[r²SCAN+rVV10] orthorhombic Cu2CdSnTe2S2 (Fmm2): rms displacement along one axis at 0 K (Cu) = 0.055 Å, rms displacement along one axis at 0 K (Cd) = 0.047 Å, rms displacement along one axis at 0 K (Sn) = 0.040 Å, rms displacement along one axis at 0 K (Te) = 0.040 Å, rms displacement along one axis at 0 K (S) = 0.053 Å
[DFT-r2SCAN] monoclinic CuAuSb4 (P21/c), recoil-free γ-ray resonance absorption by gold-197: quadrupole splitting (Au) = -0.19 mm/s, field gradient Vzz (Au) = -1.63 ×10²¹ V/m², field gradient's asymmetry (Au) = 0.68
[DFT-r2SCAN] tetragonal RbNaN4 (I41/amd): energy above hull = 25 meV/atom
[DFT-r2SCAN] monoclinic CsHgF4 (C2/c): field gradient Vzz (Hg) = 15.5 ×10²¹ V/m², field gradient's asymmetry (Hg) = 0.74
[r²SCAN+rVV10] monoclinic Te2O5 (001) grown on TiO2 (101) (I41/amd): interface dipole = -0.55 eV
[r²SCAN + SOC] orthorhombic ZrGeTeSe3 (Cmc21) (remark: The undoped crystal's own electrons and holes change the coefficient by 10 μV/K or more up to 10¹⁸ per cm³ at 600 K and up to 10¹⁹ at 900 K, and the second set's often at heavier doping and lower temperature too. Those values hang on the gap, and on giving electrons and holes the same relaxation time. r2SCAN usually makes a gap too narrow. HSE06 gives these bands a gap of 0.86 eV): undoped Seebeck coefficient (300 K) = 13 μV/K, undoped Seebeck coefficient (900 K) = 8 μV/K
[r²SCAN+rVV10 shifted to the HSE06 gap] monoclinic KGeAsSe3 (P21/m): onset of direct absorption at 10 per μm = 1.63 eV
[r²SCAN+rVV10] tetragonal Cs4AuICl2 (I4/mmm), recoil-free γ-ray resonance absorption by gold-197: quadrupole splitting (Au) = 0.02 mm/s, field gradient Vzz (Au) = 0.196 ×10²¹ V/m², field gradient's asymmetry (Au) = 0.00
[r²SCAN with HSE06 band edges] Yb on Cd2SeTe(001) (remark: this method failed a lab check: a barrier's change between two contacts on one III–V crystal; this method failed a lab check: a barrier's change between two nitrides or other such compounds on Si or Ge): electron barrier = -0.45 eV
[DFT-r2SCAN] orthorhombic V2MoRh (Cmcm): spin wave stiffness = 877 meV Å², exchange stiffness = 6.1 pJ/m
[DFT-r2SCAN] orthorhombic TaNiRuIr (Pmmm), recoil-free γ-ray resonance absorption by iridium-193: quadrupole splitting (Ir) = 2.04 mm/s, field gradient Vzz (Ir) = 12.9 ×10²¹ V/m², field gradient's asymmetry (Ir) = 0.41
[r²SCAN with HSE06 band edges] MgCd3O4 (Pmmm), Gd on Cd's site, site 2t at 0.5 0.5 0.24, in the growth that favours it most (remark: further charges may be stable; Its formation energy is below zero at every Fermi level, so either the crystal takes up this defect in bulk, or a competing phase that would limit it isn't listed): formation energy with Fermi level at valence band top (charge +1) = -1.52 eV, formation energy with Fermi level at valence band top (charge 0) = -0.23 eV
[r²SCAN+U shifted to the HSE06 gap] tetragonal GdYCr2O8 (I-4m2): calculated onset above band gap = 0.59 eV, onset of direct absorption at 10 per μm = 2.49 eV, direct absorption at 589 nm = 0.00 per μm, efficiency of an ideal solar cell 0.5 μm thick by direct absorption = 9.1 %
[DFT-r2SCAN] RbUIrO6 (Imma): sizes of spin moments (with spin-orbit coupling, Ir) = 0.30 μB, net spin moment (with spin-orbit coupling) = 0.16 μB per formula unit
[DFT-r2SCAN] amorphous Ca0.8Hf0.2O1.2 on SiGe3 (remark: a learned potential made the glass; this method failed its lab check): insulator density = 4.289 g/cm³, insulator's optical permittivity = 3.365
[DFT-r2SCAN] Sc4Rh2Ir (R-3m): field gradient Vzz (Ir) = -1.47 ×10²¹ V/m², field gradient's asymmetry (Ir) = 0.00, quadrupole coupling size (Ir) = 29.0 MHz, highest NQR line (Ir) = 14.5 MHz
[r²SCAN with hybrid band edges] a-Ti0.9B0.1O1.95/GaN interface (remark: a learned potential made the glass; this method missed its lab check): hole barrier = 1.252 eV
[DFT-r2SCAN] Mo5Cr (Cmmm): Curie temperature = 488 K, mean field temperature = 538 K, Curie Weiss temperature = 538 K, magnon bandwidth = 379 meV
[DFT-HSE06] monoclinic ZrO2 (P21/c), N on O's site next to Sr on Zr's site (remark: N_O–Sr_Zr(+5) may not be converged): transition level above valence band (+5/+3) = 0.51 eV, transition level below conduction band (+5/+3) = 4.78 eV
[DFT-r2SCAN] orthorhombic Sc5Au2Ga2 (Cmce): field gradient Vzz (Au) = -19.4 ×10²¹ V/m², field gradient's asymmetry (Au) = 0.39, quadrupole coupling size (Au) = 256 MHz, highest NQR line (Au) = 131 MHz
[r²SCAN+rVV10 with HSE06 band edges] orthorhombic NbB (111)/rhombohedral GeSb2Te4 (0001) Schottky contact (remark: this method failed a lab check: a barrier's change between two metals on one substrate): electron barrier = -0.09 eV, hole barrier = 0.22 eV
[r²SCAN + SOC] orthorhombic La4FeO8 (Cmmm): orbital moments (spins along b, Fe) = 0.005 μB, orbital moments (spins along a, Fe) = 0.020 μB
[r²SCAN with HSE06 band edges] Ba2In2O5 (Ima2), Ba on In's site, site 4b at 0.25 0.56 0.03, in the growth that favours it most (remark: further charges may be stable): formation energy with Fermi level in mid gap = 1.34 eV
[r²SCAN + SOC] hexagonal NbCoRu (P63/mmc): magnetic anisotropy constant = -0.72 MJ/m³, magnetic anisotropy energy = -0.18 meV per magnetic atom